{"formula": "Ta₃MnFe₈", "sg": "R3m", "xc": "r²SCAN", "average volume per atom [Å³/atom]": 13.2}
{"formula": "Sc₄Zr₅", "sg": "I4/mmm", "xc": "r²SCAN", "main component Vzz of the EFG tensor at Sc [×10²¹ V/m²]": 0.27, "EFG asymmetry parameter η at the Sc site": 0.50, "Sc quadrupolar coupling magnitude [MHz]": 1.43, "frequency of the uppermost Sc NQR line [MHz]": 0.298}